A (1 1 2) slab of tetragonal LuPa₃N₄ (P4/nmm, tetragonal) was studied in PBEsol, where its work function Φ equals 2.51 eV.

The (100) surface of Ti3ON3 (I-43m) was studied in r2SCAN, where its work function Φ equals 3.91 eV.

Within r2SCAN, the (10-10) surface of Mg2Zn (P63/mmc) is found to have a work function Φ of 3.61 eV.

Within r2SCAN, the (116) surface of LaPt2Si (I41/amd) is found to have a work function Φ of 3.72 eV.

Within r2SCAN, a (0 1 5) slab of orthorhombic CoNi₂ (Immm, orthorhombic) is found to have a work function Φ of 4.71 eV.

The (001) surface of V3Tc2 (I4/mmm) was studied in r2SCAN, where its work function Φ equals 3.91 eV.

The (013) surface of IrPd2BiSbTe (Pnma) was studied in PBEsol, where its work function Φ equals 4.42 eV.

Within r2SCAN, a (3 1 0) slab of cubic ScAg₁₂ (Im3̄, cubic) is found to have a work function Φ of 4.30 eV.

A (101̄0) slab of hexagonal Zr₃Ta₂Ga₃C (P6₃/mcm, hexagonal) was studied in PBEsol, where its work function Φ equals 4.98 eV.

A (0 1 0) slab of orthorhombic GaIr₂O₆ (Cmmm, orthorhombic) was studied in r2SCAN, where its work function Φ equals 6.68 eV.

A (112̄0) slab of hexagonal BaCo₂Al₉ (P6/mmm, hexagonal) (no spin) was studied in r2SCAN, where its work function Φ equals 4.00 eV.

Within r2SCAN, a (0001) slab of trigonal CsSc₂S₃ (P3̄m1, trigonal) is found to have a work function Φ of 1.98 eV.

The (112) surface of NbO2 (P21/c) was studied in r2SCAN, where its work function Φ equals 4.24 eV.

Within r2SCAN, a (1 0 0) slab of cubic NiTi₄S₈ (F4̄3m, cubic) (no spin) is found to have a work function Φ of 5.29 eV.

A (1 0 2) slab of tetragonal Mn₂FeRh₄Sb (I4₁/amd, tetragonal) was studied in r2SCAN, where its work function Φ equals 4.57 eV.

Within r2SCAN, a (1 0 1̄) slab of monoclinic Y₂GeSi (P2₁/m, monoclinic) is found to have a work function Φ of 2.40 eV.

A (0 0 1) slab of tetragonal BaLaZr₃Os₂SnS (P4/nmm, tetragonal) was studied in PBEsol, where its work function Φ equals 1.68 eV.

A (1 0 2) slab of orthorhombic Zr₃Pd₄P₃ (Pnma, orthorhombic) was studied in r2SCAN, where its work function Φ equals 4.13 eV.

A (0 1 1) slab of orthorhombic Rb₃CrSe₄ (Pnma, orthorhombic) was studied in r2SCAN+rVV10, where its work function Φ equals 4.10 eV.

A (011̄8) slab of rhombohedral NaHfTi₂N₄ (R3̄m, rhombohedral) was studied in r2SCAN, where its work function Φ equals 2.73 eV.

Within r2SCAN, a (1 0 0) slab of monoclinic Ni₄TlPb₄Bi₈ (P2₁, monoclinic) (no spin) is found to have a work function Φ of 3.77 eV.

A (0001) slab of trigonal Ge₂Te₃ (P3̄1m, trigonal) was studied in r2SCAN+rVV10, where its work function Φ equals 5.07 eV.

The (100) surface of Li2WReN4 (Pmma) was studied in r2SCAN, where its work function Φ equals 2.93 eV.

A (1 1 1) slab of orthorhombic Mg₆Rh (Cmcm, orthorhombic) was studied in r2SCAN, where its work function Φ equals 3.75 eV.

The (021) surface of Fe6Ga5 (C2/m) was studied in r2SCAN, where its work function Φ equals 4.46 eV.

A (101̄0) slab of hexagonal Hf₂CN (P6₃/mmc, hexagonal) was studied in r2SCAN, where its work function Φ equals 3.19 eV.

Within r2SCAN, a (1 1 1) slab of tetragonal FeZn₂ (P4/mmm, tetragonal) is found to have a work function Φ of 4.17 eV.

Within r2SCAN+rVV10, a (0 0 1) slab of orthorhombic Er₂RhSi₃ (Fmmm, orthorhombic) is found to have a work function Φ of 2.52 eV.

The (001) surface of Cu11O12 (P-1) was studied in r2SCAN+U+rVV10, where its work function Φ equals 6.57 eV.

A (2 0 1) slab of monoclinic VRh₄Cu₃ (C2/m, monoclinic) was studied in r2SCAN, where its work function Φ equals 4.57 eV.

Within r2SCAN, a (0 1 0) slab of orthorhombic ScAgAl₃ (Cmmm, orthorhombic) is found to have a work function Φ of 4.19 eV.

A (2 0 1) slab of tetragonal Ti₃Si₂ (P4/mbm, tetragonal) was studied in r2SCAN, where its work function Φ equals 4.34 eV.